DFT results

compound, system, theory, remark, workfunction [eV]
LiMgPdSn-type CoFeSnTi (110), t_film = 8.5 Å, r²SCAN, doubtful, 4.45